Task: estimate the result of a mean-field microkinetic model on r2SCAN+rVV10//rev-vdW-DF2 (worse than guessing on published processes) for thermal ALD of Pt on Pt(111) from Pt(CH2CHCH2)2, then N2O (doses: 10 Pa for 2 s then 100 Pa for 10 s, with 5 s purges) (remark: this model missed its lab check; the precursor already loosens a ligand as it lands; the model has no sink for the precursor's carbon, so any that stays limits growth; unlimited, CVD-like growth from an endless supply of gas, with solid C favoured).
Answer: net growth per cycle (GPC) of Pt at 200 °C 6200 atoms/nm²

Task: estimate the result of a mean-field microkinetic model on RPBE//rev-vdW-DF2 (worse than guessing on published processes) for the Pt(CH2CHCH2)2–purge–SiH3Cl–purge sequence for thermal ALD of PtSi on the Si-terminated PtSi(011) substrate (lattice constants b < a < c) (doses: 10 Pa for 2 s then 100 Pa for 10 s, with 5 s purges) (remark: this model missed its lab check; growth from the precursor alone may be false; the model has no sink for the precursor's carbon, so any that stays limits growth; some by-products' volatility is assumed; saturation is unsure, as dense layers rebuild the surface; no growth of PtSi; that may be false, as this functional puts deposition too far uphill).
Answer: net growth per cycle (GPC) of Pt at 200 °C 0.0066 atoms/nm² and net growth per cycle (GPC) of Si at 200 °C 0.0054 atoms/nm²